First-principles data

| Formula | Case | Functional | Remark | Result |
|---|---|---|---|---|
| NiCl* dissociation to Ni* + Cl* at the Al/Ni-terminated NiAl(110) surface | - | harmonic transition-state theory on rev-vdW-DF2 | this method missed its lab check on barriers | log10(k1/s⁻¹), forward step, T = 200 °C 8.0; log10(k1/s⁻¹), forward step, T = 300 °C 8.8; log10(k1/s⁻¹), forward step, T = 400 °C 9.4; log10 of the backward rate constant in site⁻¹ s⁻¹ at 300 °C and unit coverages 12.2 |
| unrelaxed (coherent) Si0.75Ge0.25(001)-(2×1) layer with the in-plane lattice of Si, −1.0% strain, H-terminated surface | reaction SiCl2(g) + H* → SiHCl2* (insertion in a surface bond) at a surface Si atom, 2.36 nm² surface cell | r²SCAN+rVV10 | one random arrangement of the alloy | Si-Si internuclear distance across the new bond in the optimized product structure 2.33 Å; r(Si-H), bond formed, in the product geometry 1.48 Å |
| metal-ferroelectric-metal stack of (111)-oriented Pca2_1 Hf0.5Zr0.5O2 and V(111) electrodes at zero bias | 6 cation planes thick, ordered alloy, bcc V strained to fit the film, abrupt single-domain model, polarization counted from cubic fluorite, at the interface that the polarization points toward | r²SCAN+rVV10 | not checked against measurements; an electrode reconstructed | interface distance d from the film's terminal cations to the electrode's first atomic layer 2.31 Å; first-layer buckling of the electrode 0.37 Å; Bader charge summed over the near half of the electrode, per interface area 1.49 e/nm²; average Bader charge per O atom in the film's outermost O layer -1.37 e; largest outward offset of the film's O from its terminal cation layer 1.05 Å |
| otherwise clean Si(001)-2×1, with its top layer of Ge | reaction SiCl3* → SiCl2* + Cl* (decomposition of an adsorbed fragment; the group's Cl moves to a surface Ge atom that is two bonds from its site, and its Si atom bonds to a surface Ge atom that is two bonds from its site) at the two atoms of one dimer (Ge-SiCl3 and Ge-Cl), 2.36 nm² cell | RPBE//r²SCAN+rVV10 | not checked against measurements | reaction energy for forming the product at the most favorable site found 0.16 eV |
| rutile-type TiO2–GeO2 superlattice with (110) interfaces | alternating 3 and 1 cation planes, zero stress | r²SCAN+rVV10 | not checked against measurements | E_form from 0.75 rutile-type TiO2 + 0.25 rutile-type GeO2 27.0 meV per formula unit |
| a-InGaZnO4 | Ga atom (with a share of the trapped electrons; neighbours O at 1.84, 1.88 and 1.96 Å; nearest metal Zn at 2.66 Å; 1.52 Å from the defect) at an O vacancy (charge 0; the missing O was bonded to 1 In, 1 Ga and 2 Zn; nearest metals Ga at 1.5 Å, Zn at 1.7 Å, In at 2.3 Å, Zn at 2.6 Å and Zn at 3.3 Å) | DFT (r2SCAN) | such values missed their lab check; a learned potential made the glass | C_Q(⁷¹Ga) 16.2 MHz; asymmetry ηQ of the quadrupole coupling tensor 0.21 |
| free-standing (101) slab of tetragonal (P42/nmc) HfO2 with 6 cation layers | indexed to lattice parameters 3.6, 3.6 and 5.2 Å, clean slab, each 45 Å² surface cell containing 1 O vacancy and 2 In on second-cation-layer Hf sites | PBEsol on r²SCAN+rVV10 geometries | not checked against measurements; the doped film is only metastable | solution energy (taking up bixbyite In2O3 and giving off monoclinic HfO2) 0.152 eV per In; doping-induced change in the vacuum level difference (dopant-side surface minus opposite surface) -0.85 eV |
| V-doped 2H-WS2 (P63/mmc, 12.5% of W sites substituted, 2.3×10²¹ cm⁻³) | layered bulk, periodic dopants (q = 0), undoped r2SCAN+rVV10 cell, w/o SOC | LAK on r²SCAN+rVV10 geometries | not checked against measurements | energy of the conduction valley at 0.25 of the way from K to H relative to the band edge (undoped host) 0.162 eV; change on doping in the energy of the conduction valley at 0.25 of the way from K to H relative to the band edge -0.116 eV |
| ruthenium (0001) surface with an ordered (2×2) oxygen adlayer in hcp hollows at 1/4 monolayer coverage | MoOCl4 adsorbed, 1.01 nm² surface unit cell, gas-phase pressure of 10 Pa | transition-state theory on r²SCAN+rVV10 | not checked against measurements | base-10 logarithm of the equilibrium fractional coverage of the intact adsorbate at 250 °C, without reactions 0.0 |
| hydroxylated α-Al2O3(0001), with 15.3 bridging OH per nm² | band of the O-H stretch of OH bonded to two Al (one mode per cell) at the reacting site after the step O-H* + SiH3(NSi2H6) → O-SiH3* + disilazane, 1.4 nm² cell | DFT (PBEsol) | the product may have lower forms | average bond length for the stretching mode 0.975 Å |
| gas-phase dissociative electron attachment e⁻ + Mo(NtBu)(OH) → Mo(NtBu)⁻ + OH | - | PBE0-D3(BJ)//ωB97X-D3(BJ) | not checked against measurements | Eth (thermochemical, 0 K) 4.35 eV |
| clean Cu(111) slab | etch step HBr(g) → Br (on 3 Cu) + H (on 3 Cu) (HBr breaking its H-Br bond), 0.88 nm² surface cell | rev-vdW-DF2//r²SCAN+rVV10 | not checked against measurements | adsorption energy of the unreacted molecule (negative = exothermic) -0.21 eV; reaction energy relative to the separated reactants -1.55 eV |
| the reaction Al(CH3)3F* + TiF3* → Al(CH3)2F* + Ti(CH3)F3* on Al-terminated γ-TiAl(110) | - | harmonic transition-state theory on RPBE//rev-vdW-DF2 | may include the slab's own magnetism; a lower minimum lies just before the saddle | log10 k_fwd (s⁻¹ per site, unit coverages) at 200 °C 3.7; log10 k_fwd (s⁻¹ per site, unit coverages) at 300 °C 5.3; log10 k_fwd (s⁻¹ per site, unit coverages) at 400 °C 6.4 |
| aluminum nitride | V_Al, charge -1, spin 1, about Cs symmetry, nucleus: Al with 4 N at 1.86 to 1.90 Å, 1.89 Å from the atom with the most spin | DD-PBE0 on HSE06 geometries | - | quadrupole coupling constant CQ(²⁷Al) -4.63 MHz; Voronoi spin population of the atom 0.003 electrons |
| addition MoOF4(g) + SiH4(g) → Mo(SiH3)(OH)F4(g) | - | transition-state theory with Eckart tunneling on r²SCAN-D4//ωB97X-D3(BJ) | not checked against measurements; may be far slower at low pressure | log10 of the high-pressure-limit rate constant (cm³ molecule⁻¹ s⁻¹) at 100 °C -41.8; log10 of the high-pressure-limit rate constant (cm³ molecule⁻¹ s⁻¹) at 200 °C -35.8; log10 of the high-pressure-limit rate constant (cm³ molecule⁻¹ s⁻¹) at 300 °C -31.7; log10 of the high-pressure-limit rate constant (cm³ molecule⁻¹ s⁻¹) at 400 °C -28.8 |
| (0001) surface of β-Si3N4 bearing 6.0 NH2 and 6.0 NH per square nanometer | band of the scissor of NH2 bonded to Si (one mode per cell) at the reacting site before the step N-H* + SiH2I2 → N-SiH2I* + HI, cell area 1.5 nm² | DFT (PBEsol) | such values missed their lab check in r2SCAN+rVV10 | harm. freq. 1442 cm^-1 |
| orthorhombic Hf0.5Zr0.5O2 capacitor with TiN(111) electrodes and an excess of 5.6 oxygen atoms per nm² | interstitial H (2.5 Å into the orthorhombic Hf0.5Zr0.5O2 from the electrode's outer plane that the polarization points towards; nearest its centre are H at 0.0 Å, Hf at 2.0 Å and Hf at 2.0 Å) in a stack | PBEsol on r²SCAN geometries | atoms' shifts narrowly missed their lab check; one small model of the interface; the oxide has a head-to-head domain wall | defect-induced initial-state O 1s core-level shift for one atom 2.6 Å from the defect center -0.03 eV; defect-induced initial-state Ti 2p core-level shift for one atom 2.7 Å from the defect center -0.07 eV; defect-induced initial-state O 1s core-level shift for one atom 2.7 Å from the defect center 0.03 eV; defect-induced initial-state Hf 4f core-level shift for one atom 2.8 Å from the defect center 0.01 eV; defect-induced initial-state Zr 3d core-level shift for one atom 3.0 Å from the defect center 0.01 eV; defect-induced initial-state O 1s core-level shift for one atom 3.2 Å from the defect center -0.04 eV |
| the gas-phase dissociative ionization e⁻ + Al(SH)2 → Al(SH)⁺ + SH + 2 e⁻ | - | ωB97M-V//ωB97X-D3(BJ) | not checked against measurements | Eth (thermochemical, 0 K) 10.69 eV |
| a single Ta adatom on Ni(111) | - | transition-state theory on r²SCAN+rVV10 with RPBE's prefactor | this method missed its lab check on barriers | hop frequency per pathway in the easiest direction at 25 °C 1.3e+10 s⁻¹; hop frequency per pathway in the easiest direction at 100 °C 3.7e+10 s⁻¹ |
| clean TiN(100) | reaction OctSH → C8H17S* + H* (by S-H scission, with the H going to the surface's N; OctSH = 1-octanethiol), 1.78 nm² surface unit cell, gas-phase pressure of 10 Pa | transition-state theory on rev-vdW-DF2//r²SCAN+rVV10 | this method missed its lab check on sticking probabilities | lg(k/s⁻¹) for the reaction starting from the adsorbed state, 250 °C 10.6 |
| Zr2Al2O7 (amorphous) | reaction Al-O + HF → Al-F + H-O of one molecule with one Al-O bond, average of 3 typical bonds | r²SCAN+rVV10 | this method missed its lab check on reaction energies; a learned potential made the glass; the search is unsure in glasses with a metal; many such bonds gave no path; at some sites the attacked bond doesn't fully break; at some sites it includes a lasting rearrangement of the glass | product-state energy with the free molecule plus empty glass as the zero of energy (negative = more stable) -0.51 eV |
| isolated Mo⁰–Os⁰ atom pair | head-on impact, CM-frame energies, lowest electronic state obtained | scalar-relativistic r²SCAN | not checked against measurements; lacks spin-orbit coupling, which matters here | minimum internuclear distance at a collision energy of 1 eV 1.686 Å; minimum internuclear distance at a collision energy of 3 eV 1.637 Å; minimum internuclear distance at a collision energy of 10 eV 1.526 Å; minimum internuclear distance at a collision energy of 30 eV 1.372 Å; minimum internuclear distance at a collision energy of 100 eV 1.158 Å |
| regular Al–O bond near the interface between amorphous Al2O3 and amorphous ZrO2 on top of it | 1.0 Å into the amorphous Al2O3 from interface 1, total charge 0, reaction: among the atoms of Al-O + HF, a step that breaks Zr-F, Zr-F, O-Al, O-H and Al-O and forms O-H, Al-F and Al-F | HISS | one path at one site in one model; a more direct path may be much lower; an end point may not be fully relaxed; not checked against measurements | barrier for the forward reaction 1.34 eV; reverse barrier 1.61 eV |
| the gas-phase protolysis RhCl3 + HCOOH → Rh(HCOO)Cl2 + HCl | - | PBE0-D3(BJ)//ωB97X-D3(BJ) | the same calculation in ωB97M-V missed its lab check on activation energies; a ground state's spin is unsure | enthalpic barrier at 298 K from infinitely separated reactants along the singlet reaction path -20.5 kJ/mol |